TaNb2CN2 in P3m1 was studied in MACE-MPA-0 (machine-learned potential), where its lowest optical phonon at the zone centre (negative if imaginary) equals 111.8 cm⁻¹.

Within PET-OMAD-S (machine-learned potential), Ir2CoNi5Si8 in Pm (at 6 GPa) is found to have a volume of 12.1 Å³/atom.

Within MEAM (force field), alpha-Ti in P63/mmc (+0.8% biaxial strain in the (0001) plane) is found to have a lowest optical phonon at the zone centre (negative if imaginary) of 172.6 cm⁻¹.

YAgS2O8 in Amm2 (P = 10 GPa) was studied in LDA, where its lattice constant a equals 6.574 Å, its lattice constant b equals 6.607 Å, its lattice constant c equals 6.038 Å, its density equals 4.925 g/cm³, its mean distance to the nearest neighbour equals 1.583 Å and its mean distance from the Ag site to its 6 nearest neighbours equals 2.312 Å.

A sheet of AgInI2 (-1.6% uniaxial strain along a shortest lattice vector) was studied in LAK, where its ionization potential equals 5.64 eV.

Within PBE+D3(BJ), silicon disulfide in P42/nmc (with the lattice vectors of GeS2) is found to have a static dielectric constant of 8.1.

Within PBE, Li2ZnMnO4 in P-6m2 is found to have a magnetic moment of 0.38 μB/atom.

Ge2Si5C5 in Cm (at 1.5 GPa) was studied in PBE, where its volume equals 12.9 Å³/atom.